When NiZnAs (space group F-43m) is calculated with r²SCAN, the formation energy from the elements is -0.26 eV per atom.
Measurements on unstrained Al4CO4 (orthorhombic) find a refractive index of 2.01 (at 589 nm, greatest principal value). When Al4CO4 (space group Cmc21) (under uniaxial strain of -1% in the [100] direction) is calculated with HSE06, the strong-absorption edge at α = 10 × 10⁴ cm⁻¹ is 6.397 eV, the R(589 nm) is 7.187 %, the n at 589 nm is 1.732, the k (589 nm) is 0.000, the n at 193 nm is 2.091 and the k (193 nm) is 0.155.
When Hf2RuPdP2 (space group P-4m2) is calculated with HSE06, the mean atomic volume is 17.4 Å³/atom.
We ran r²SCAN on YSc2In2N5 (space group R3m) (+2.25% strain along [0001], no Poisson relaxation) and found that its theoretical direct gap Eg,dir is 2.006 eV.
We ran r²SCAN on Y2Si2O7 (space group Fd-3m) (under uniaxial strain of -1% in the [110] direction) (remark: doubtful) and found that its reciprocal of the direction-averaged inverse hole effective mass is 1.494 m₀.
When Co2Pt2Ni3 (space group R-3m) (under uniaxial strain of -1.2% in the [1-100] direction) is calculated with PET-OMat-S (machine-learned potential), the strain energy is 1.601 meV atom⁻¹ and the uniaxial normal stress (compression negative) is -3.423 GPa.
When ScHf2Ru9 (space group R-3m) is calculated with r²SCAN, the density of states N(E) averaged over approximately EF ± 0.4 eV is 1.124 states/eV per atom.
When C5H6N2O4 (space group P-1) (+1% biaxial strain in the (010) plane) is calculated with rVV10, the strain energy is 0.139 meV atom⁻¹ and the mean in-plane normal stress in the tension-positive convention is 0.224 GPa.
We ran r²SCAN on Zn3InAlSe6 (space group R3) (+3% equibiaxial strain in (0001)) and found that its reciprocal of the direction-averaged inverse hole effective mass is 0.499 m₀, its median photon energy of the optical transitions is 5.623 eV, its strain energy is 12.04 meV atom⁻¹ and its mean in-plane normal stress in the tension-positive convention is 2.487 GPa.
When CsAsF4 (space group C2) is calculated with r²SCAN, the formation energy from the elements is -2.59 eV per atom.
We ran PBEsol on B1 AlN (under uniaxial strain of -2% in the [110] direction) and found that its reciprocal of the direction-averaged inverse hole effective mass is 0.587 m₀, its strain energy is 6.151 meV atom⁻¹ and its uniaxial normal stress (compression negative) is -11.99 GPa.
When monoclinic Pt3Si (-1% equibiaxial strain in (100)) is calculated with PET-OMat-S (machine-learned potential), the mean atomic volume is 15.1 Å³/atom.
When Mo2ReS4Se2 (space group Cm) (under 1 GPa) is calculated with r2SCAN+D3(BJ), the mean atomic volume is 18.3 Å³/atom.
When Sn3S (space group Pmm2) is calculated with r2SCAN+rVV10, the mean atomic volume is 26.6 Å³/atom.
When Co3AgRu3 (space group I4mm) is calculated with PBEsol (remark: doubtful), the net spin moment is 0.57 μB/atom.
When SrSc2HfO6 (space group R-3) is calculated with PBEsol, the single-crystal elastic constant C33 is 230.4 GPa, the single-crystal elastic constant C44 is 59.12 GPa, the Poisson's ratio (Hill) is 0.287, the longitudinal sound speed in the polycrystalline material is 6.562 km s⁻¹, the aggregate shear-wave velocity VS is 3.584 km s⁻¹ and the elastic-constant Debye temperature TD is 495.4 K.
We ran PBEsol on IrSb (space group P63mc) (remark: without LO-TO splitting) and found that its highest Γ-point phonon frequency is 237 cm-1.
When S8O (space group Pca21) (under 4 GPa) is calculated with r2SCAN+D3(BJ), the distance from sulfur to the furthest atom in its first coordination sphere is 2.199 Å and the volumetric strain is -16.78 %.
We ran HSE06 on MgZn3Se4 (space group Cm) (Cm chemical order, 46% hetero-pairs) and found that its theoretical electronic band gap is 2.61 eV.
We ran PBEsol on Ag2Ni (space group P-3m1) (on the lattice of Pt2Ni) and found that its R(589 nm) is 63.78 %, its n at 589 nm is 2.224, its k (589 nm) is 3.764, its n at 193 nm is 1.247 and its k (193 nm) is 1.448.
When Pb7SnTe8 (space group Fm-3m) is calculated with evGW@r2SCAN, the theoretical electronic band gap is 0.62 eV.
We ran rev-vdW-DF2 on LiO2Br (space group P42/ncm) (remark: doubtful) and found that its c is 9.581 Å.
When Sn4H8N2S2 (space group C2/c) (+2% (001) biaxial strain, out-of-plane dimension fixed) is calculated with r²SCAN, the reciprocal of the direction-averaged inverse hole effective mass is 2.667 m₀.
We ran rigid-ion Morse (force field) on Sr2Al2O5 (space group P4/mmm) (remark: without LO-TO splitting) and found that its highest Γ-point phonon frequency is 788 cm-1.
We ran BLYP on LuBiO4 (space group I41/a) (remark: doubtful: it includes the strain energy of another functional's geometry) and found that its formation energy from the elements is -1.88 eV per atom.
When InB2NSb2 (space group P3m1) (at the lattice parameters of GaB2NSb2) is calculated with LDA+SOC, the density of states N(E) averaged over approximately EF ± 0.2 eV is 0.069 states/eV per atom.
We ran MACE-MPA-0 (machine-learned potential) on CuAuAgIn (space group F-43m) and found that its formation energy from the elements is -0.01 eV per atom.
We ran PBEsol+D3(BJ)+SOC on C3H12AlN (space group R3m) (at 3 GPa) and found that its mean atomic volume is 7.4 Å³/atom.
We ran PBEsol on Rb5CuO2Te (space group P4/mmm) (at the lattice parameters of Cs5CuO2Te) and found that its shear modulus (VRH average) is 7.03 GPa, its modulus of elasticity (Hill average) is 17.42 GPa, its single-crystal elastic constant C11 is 20.96 GPa, its single-crystal elastic constant C12 is 3.64 GPa and its single-crystal elastic constant C13 is 6.95 GPa.
We ran HSE06 on CrTi2NbN4 (space group I-4m2) and found that its net spin moment is 0.39 μB/atom.
When Y2AlCo3 (space group R-3m) is calculated with PBEsol, the formation energy from the elements is -0.31 eV per atom.
We ran PET-OMat-S (machine-learned potential) on CoAu4Cu3 (space group P3m1) and found that its incompressibility is 138 GPa.